Computed values

Compound; Case; Theory; W-F distance (breaking bond) [Å]; W-F Mayer bond order (breaking bond); H-I distance (breaking bond) [Å]; H-I Mayer bond order (breaking bond); W-I distance (forming bond) [Å]; W-I Mayer bond order (forming bond)
transition state for conversion of WOFI₃ and HI into WOI₄ and HF by homogeneous vapor-phase protonolysis; on the singlet potential energy surface; ωB97X-D3(BJ); 2.08; 0.55; 1.72; 0.72; 2.97; 0.51